DFT (r2SCAN) predicts that interstitial molecular O<sub>2</sub> in amorphous In-Ga-Zn-O with In:Ga:Zn of 2:1:1 (remark: a learned potential made the glass; not checked against measurements, and a related check on crystals missed) has a standard deviation among sites neighboring voids of the 0/-1 charge-state transition level of 0.28 eV.